First-principles data

r2SCAN+rVV10 predicts that the PtS2/PdSe2 vdW heterojunction has a binding energy between the layers of 15.2 meV/Å², a vdW gap width of 3.20 Å and an interface dipole barrier of 0.123 eV.

r2SCAN+rVV10 predicts that PtS2 on MoTeSe has a binding energy between the layers of 16.1 meV/Å², a vdW gap width of 3.39 Å and an interface dipole barrier of 0.0278 eV.

r2SCAN+rVV10 predicts that the WTe2/MoSi2N4 vdW heterojunction has a binding energy between the layers of 19.0 meV/Å², a vdW gap width of 3.62 Å and an interface dipole barrier of 0.132 eV.

r2SCAN+rVV10 predicts that the In2Se3-tet/PtSeS vdW heterojunction has a binding energy between the layers of 13.1 meV/Å², a vdW gap width of 3.37 Å and an interface dipole barrier of -0.124 eV.

r2SCAN+rVV10 predicts that the InOCl/Sb2Te3 vdW heterojunction has a binding energy between the layers of 10.4 meV/Å², a vdW gap width of 3.49 Å and an interface dipole barrier of 0.0439 eV.

r2SCAN+rVV10 gives SrFI on WTeS a binding energy between the layers of 12.3 meV/Å², a vdW gap width of 3.61 Å and an interface dipole barrier of -0.0973 eV.

r2SCAN+rVV10 gives the PbO/InSe vdW heterojunction a binding energy between the layers of 10.7 meV/Å², a vdW gap width of 3.66 Å and an interface dipole barrier of -0.201 eV.

r2SCAN+rVV10 predicts that the BiOCl/Mo0.5W0.5S2 vdW heterojunction has a binding energy between the layers of 14.1 meV/Å², a vdW gap width of 3.32 Å and an interface dipole barrier of -0.0610 eV.

r2SCAN+rVV10 gives the WSTe/HfSeS vdW heterojunction (remark: unreliable, as it has next to no gap) a binding energy between the layers of 16.2 meV/Å², a vdW gap width of 3.64 Å and an interface dipole barrier of -0.305 eV.

r2SCAN+rVV10 gives the MgI2/ZrS2 vdW heterojunction a binding energy between the layers of 11.0 meV/Å², a vdW gap width of 3.53 Å and an interface dipole barrier of -0.129 eV.